Simulation summary

## CoTl₃Br₆ [Cmc2₁]
r2SCAN+U+rVV10 results
Tl-6s N(E_F) per eV per Tl atom: 0.60
Tl-6p N(E_F) per eV per Tl atom: 0.053
Co-3d N(E_F) per eV per Co atom: 0.16
Br-4p N(E_F) per eV per Br atom: 0.61

## Ag₂Rh₂La₅ [Cmce]
DFT-r2SCAN results
La-5d N(E_F) per eV per La atom: 1.30
La-4f N(E_F) per eV per La atom: 0.12
Rh-4d N(E_F) per eV per Rh atom: 0.25
Ag-4d N(E_F) per eV per Ag atom: 0.066

## Ir₄CoFe [Cmc2₁]
DFT-r2SCAN results
Fe-3d N(E_F) per eV per Fe atom: 0.57
Co-3d N(E_F) per eV per Co atom: 1.00
Ir-5d N(E_F) per eV per Ir atom: 0.80

## Au₄HfY [P4/mmm]
DFT-r2SCAN results
Y-4d N(E_F) per eV per Y atom: 0.26
Hf-5d N(E_F) per eV per Hf atom: 0.61
Au-5d N(E_F) per eV per Au atom: 0.033

## Pd₇MgSb₂ [I4/mmm]
DFT-r2SCAN results
Pd-4d N(E_F) per eV per Pd atom: 0.17
Sb-5s N(E_F) per eV per Sb atom: 0.049
Sb-5p N(E_F) per eV per Sb atom: 0.39

## beta1-trinickel silicide
DFT-r2SCAN results
Ni-3d N(E_F) per eV per Ni atom: 0.65
Si-3p N(E_F) per eV per Si atom: 0.053

## Sn₃ZnBa [I4mm]
DFT-r2SCAN results
Ba-5d N(E_F) per eV per Ba atom: 0.27
Zn-3d N(E_F) per eV per Zn atom: 0.011
Sn-5s N(E_F) per eV per Sn atom: 0.058
Sn-5p N(E_F) per eV per Sn atom: 0.37

## Sn₅Ni₃Ca₂ [Cmc2₁]
DFT-r2SCAN results
Ca-3d N(E_F) per eV per Ca atom: 0.20
Ni-3d N(E_F) per eV per Ni atom: 0.29
Sn-5s N(E_F) per eV per Sn atom: 0.040
Sn-5p N(E_F) per eV per Sn atom: 0.24

## Pd₁₅HfY₄ [P4/mmm]
DFT-r2SCAN results
Y-4d N(E_F) per eV per Y atom: 0.34
Hf-5d N(E_F) per eV per Hf atom: 0.38
Pd-4d N(E_F) per eV per Pd atom: 0.096

## BaSr3Zn3 [R-3m]
DFT-r2SCAN results
Ba-5d N(E_F) per eV per Ba atom: 1.62
Sr-4d N(E_F) per eV per Sr atom: 0.72
Zn-3d N(E_F) per eV per Zn atom: 0.007

## Ru₆Nb₇B₈ [P6/m]
DFT-r2SCAN results
Nb-4d N(E_F) per eV per Nb atom: 0.59
Ru-4d N(E_F) per eV per Ru atom: 0.53
B-2p N(E_F) per eV per B atom: 0.080

## Ru₂LaSb₂ [P4/nmm]
DFT-r2SCAN results
La-5d N(E_F) per eV per La atom: 0.64
La-4f N(E_F) per eV per La atom: 0.097
Ru-4d N(E_F) per eV per Ru atom: 0.69
Sb-5s N(E_F) per eV per Sb atom: 0.045
Sb-5p N(E_F) per eV per Sb atom: 0.29

## Ag₂Pt₃Pd₃ [C2/m]
DFT-r2SCAN results
Pd-4d N(E_F) per eV per Pd atom: 1.33
Pt-5d N(E_F) per eV per Pt atom: 1.52
Ag-4d N(E_F) per eV per Ag atom: 0.16

## Zr₃HfSc₂N₆ [C2/m]
DFT-r2SCAN results
Sc-3d N(E_F) per eV per Sc atom: 0.26
Hf-5d N(E_F) per eV per Hf atom: 0.32
Zr-4d N(E_F) per eV per Zr atom: 0.55
N-2p N(E_F) per eV per N atom: 0.094

## GaZnRuCo [I-4m2]
DFT-r2SCAN results
Co-3d N(E_F) per eV per Co atom: 0.37
Ru-4d N(E_F) per eV per Ru atom: 0.84
Zn-3d N(E_F) per eV per Zn atom: 0.020
Ga-4s N(E_F) per eV per Ga atom: 0.040
Ga-4p N(E_F) per eV per Ga atom: 0.17

## Pd₂NiNb [Pmmn]
DFT-r2SCAN results
Nb-4d N(E_F) per eV per Nb atom: 0.83
Ni-3d N(E_F) per eV per Ni atom: 0.54
Pd-4d N(E_F) per eV per Pd atom: 0.21